Calculated properties

ωB97X-D3(BJ) gives the product complex of the gas-phase protolysis Ni(EtCp)2 + HI → Ni(EtCp)I + EtCpH (triplet; EtCpH: 1-ethylcyclopentadiene) an interatomic distance R(Ni-C) for the bond cleaved during the reaction of 2.45 Å, a MBO(Ni–C) for the bond broken during the reaction of 0.45, an interatomic distance R(H-I) for the bond cleaved during the reaction of 5.26 Å, a MBO(H–I) for the bond broken during the reaction of 0.00, a Ni-I internuclear distance for the bond formed in going from reactants to products of 2.51 Å and a nickel-iodine bond order from Mayer analysis for the bond that the reaction forms of 0.92.

ωB97X-D3(BJ) predicts that the transition state of the gas-phase protolysis Ni(CH2CHCH2)Cp + (CH3)3CNH2 → Ni((CH3)3CNH)Cp + CH3CHCH2 (triplet channel) has a distance between the Ni and C atoms of the bond being broken of 2.26 Å, a MBO(Ni–C) for the breaking bond of 0.69, a distance between the H and N atoms of the bond being broken of 1.39 Å, a MBO(H–N) for the breaking bond of 0.34, a d(Ni–N) of the forming bond of 1.97 Å and a Mayer bond order between the bond-forming Ni and N atoms of 0.62.

ωB97X-D3(BJ) gives the transition state of the gas-phase protolysis NiCp(NO) + HCOOH → Ni(HCOO)(NO) + CpH (reaction path with 2S+1 = 1) (remark: spin-contaminated) a distance between the Ni and C atoms of the bond being broken of 2.15 Å, a MBO(Ni–C) for the breaking bond of 1.16, a distance between the H and O atoms of the bond being broken of 1.35 Å, a MBO(H–O) for the breaking bond of 0.35, a d(Ni–O) of the forming bond of 2.00 Å and a Mayer bond order between the bond-forming Ni and O atoms of 0.46.